Simulation summary

| Crystal | Symmetry | Case | Theory | Remark | Result |
|---|---|---|---|---|---|
| GeTiO3 | Amm2 | at a pressure of 8 GPa | DFT (PBE) | - | calculated band gap 1.86 eV |
| Al2In4PSb5 | P3m1 | - | DFT (r2SCAN) | - | lattice constant a 4.450 Å; lattice constant c 22.10 Å; density 5.051 g/cm³; mean distance to the nearest neighbour 2.701 Å |
| AlAuS3 | Cc | - | DFT (PBEsol) | - | density 5.476 g/cm³; mean distance to the nearest neighbour 2.354 Å; lattice constant a 5.465 Å; lattice constant b 11.26 Å; lattice constant c 6.774 Å; β of the conventional cell 111.3 ° |
| Al3InPd2 | Fmm2 | ε_biax = +1% in the (100) plane | MACE-MPA-0 (machine-learned potential) | - | energy relative to the unstrained cell 2.102 meV/atom; mean in-plane stress, positive in tension 1.930 GPa |
| TiSiC2 | P6_3mc | - | DFT (PBE) | - | mean electron effective mass 0.38 m_e |
| Mn3CdTe4 | P-3m1 | - | DFT (PBE) | not the ground state | net magnetic moment 1.58 μB/atom |
| ZrHfCa2O6 | P4/mmm | - | DFT-LDA | - | mean electron effective mass 0.49 m_e |
| CdHgTe2 | P3m1 | -3% uniaxial strain along [11-20], other dimensions held | Stillinger-Weber (force field) | - | energy relative to the unstrained cell 6.509 meV/atom; uniaxial stress, positive in tension -2.093 GPa |
| TiZrBa2O6 | Fm-3m | - | DFT (r2SCAN) | - | density 6.150 g/cm³; mean distance to the nearest neighbour 2.183 Å; lattice constant a 8.196 Å; mean distance from the Ba site to its 8 nearest neighbours 2.898 Å |
| GaAl4BN6 | Cm | at 3 GPa | PBE+D3 | - | hole mass (harmonic mean over directions) 0.805 m_e |
| Nb2Co2FeO8 | C2/c | - | PBE+U | - | formation energy -2.29 eV/atom |
| NbTiSe4 | Cmmm | - | rev-vdW-DF2 | - | density of states at the Fermi level 0.520 states/eV per atom |
| Mo4IrPt3 | Pmm2 | -0.75% biaxial strain in the (001) plane | DFT-LDA | - | lattice constant a 2.687 Å; lattice constant b 4.373 Å; lattice constant c 9.745 Å; density 16.84 g/cm³; mean distance to the nearest neighbour 2.687 Å; shortest distance from Mo to its first shell of neighbours 2.686 Å |
| MoWTa2P4 | Pmm2 | -1% uniaxial deformation along [100] | PET-OMAD-S (machine-learned potential) | - | energy relative to the unstrained cell 0.920 meV/atom; uniaxial stress, positive in tension -2.023 GPa |
| Cr3GaO | Pm-3m | - | DFT (PBEsol) | - | density of states within about 0.2 eV of the Fermi level 0.961 states/eV per atom |
| Ga4InSb5 | R3m | -0.5% uniaxial deformation along [0001] | PET-OMat-S (machine-learned potential) | - | volume 31.2 Å³/atom |
| Pd2TeSeS2 | P21 | at 2 GPa | rVV10 | - | density of states within about 0.4 eV of the Fermi level 0.384 states/eV per atom |
| Al2AsSb | P3m1 | - | DFT (PBE) | - | shear modulus (Hill average) 32.16 GPa; Young's modulus (Hill average) 81.00 GPa; elastic constant C11 102.5 GPa; elastic constant C12 36.44 GPa; elastic constant C13 26.63 GPa |
| VCu3KS4 | P-43m | - | MACE-MPA-0 (machine-learned potential) | - | formation energy -0.64 eV/atom |
| Zn2SSe | P21/m | - | DFT (PBE) | - | calculated band gap 0.48 eV |
| VCoBa2O6 | Pmm2 | - | DFT (PBE) | doubtful: it includes the strain energy of another functional's geometry | formation energy -2.34 eV/atom |
| Co3Al3Nb2 | P-4m2 | - | MACE-MPA-0 (machine-learned potential) | - | lowest optical phonon at the zone centre (negative if imaginary) 71.10 cm⁻¹ |
| Au3PS3 | R3c | - | HSE06@PBE | - | calculated band gap 2.45 eV |
| TaZr2HfO8 | C222 | - | DFT (r2SCAN) | doubtful: it includes the strain energy of another functional's geometry | formation energy -3.50 eV/atom |